Within r2SCAN, ordered PbHf₀.₅Ti₀.₅O₃ (space group P4/mmm) (initialized in the P4/mmm phase) is found to have a calculated energy gap of 2.0 eV.
Within r2SCAN, 21R-SiC (space group R3m) is found to have a calculated direct band gap of 3.392 eV. In the lab, SiC (3C, F-43m) shows a smallest direct gap of 6.0 eV (298 K).
ordered Ga₀.₅In₀.₅ (space group R-3m) was studied in PET-OMAD-S (machine-learned potential) (remark: doubtful: it relaxed to a cell whose proportions differ from the given one's by over 8%), where its ΔHf equals 0.1 eV atom⁻¹.
A 2D sheet of ZrSSe (biaxial in-plane strain ε = +2%) was studied in r2SCAN (remark: doubtful), where its E_vac − E_CBM equals 5.1 eV.
Within PBE, Ta3VO10 (space group Amm2) is found to have a ΔHf of -2.6 eV atom⁻¹.
V₂CdGeO₆ (space group R3) was studied in SevenNet-l3i5 (machine-learned potential), where its mean atomic volume equals 12 Å^3/atom.
L10 ZnPt (ε_biax = -2% in the (001) plane) was studied in PBE (remark: without LO-TO splitting), where its highest phonon wavenumber at q = 0 (without LO–TO splitting) equals 197 1/cm.
Within LDA, hexagonal-diamond Ge (space group P6₃/mmc) (ε_biax = -2.4% in the (0001) plane) is found to have a lowest optical-branch frequency at the BZ center (negative for an imaginary mode) of 54.78 1/cm.
ordered In₀.₁₂₅Ga₀.₈₇₅Se (space group P3m1) (under +3.6% shear between [1-100] and [0001]) was studied in r2SCAN+D3(BJ), where its directionally averaged hole effective mass (harmonic mean) equals 0.315 m_e, its E_strained − E_unstrained equals 0.841 meV per atom and its shear stress component equals 0.286 GPa.
Within PBEsol, Ga2AlSbAs2 (space group Cm) is found to have a conduction-band effective mass of 0.04 m_e.
1T-SnSe₂ (+1% uniaxial strain parallel to [1-100]) was studied in LDA (remark: without LO-TO splitting), where its highest phonon wavenumber at q = 0 (without LO–TO splitting) equals 242 1/cm.
ordered Cd₁.₅Zn₁.₅CSe (space group Cmm2) was studied in PET-MAD-S 1.6 (machine-learned potential), where its lowest optical-branch frequency at the BZ center (negative for an imaginary mode) equals -30.25 1/cm.
Within rigid-ion Morse (force field), ordered SrZr₀.₅Ti₀.₅O₃ (space group P4/mcc) (ε_biax = +1% in the (001) plane) is found to have an E_strained − E_unstrained of 2.397 meV per atom and a half-trace of the in-plane stress tensor (compression negative) of 2.898 GPa.
Within rev-vdW-DF2, ordered Sn₀.₂₅Ge₀.₇₅S₀.₅Se₀.₅ (space group Pm) is found to have a lattice parameter a of 4.339 Å, a unit cell dimension b of 3.872 Å, a c of 11.03 Å, a theoretical density of 5.005 g/cm³, an average nearest-neighbour interatomic distance of 2.509 Å and an angle β between the conventional lattice vectors a and c of 90.44 °.
SnTi₂O₆ (space group C222) was studied in rigid-ion Morse (force field), where its lowest optical-branch frequency at the BZ center (negative for an imaginary mode) equals 19.41 1/cm.
Within SevenNet-0+D3(BJ) (machine-learned potential), ordered Mg₀.₂₅Cd₀.₅Hg₀.₂₅Te (space group Pm) is found to have a ΔHf of -0.4 eV atom⁻¹.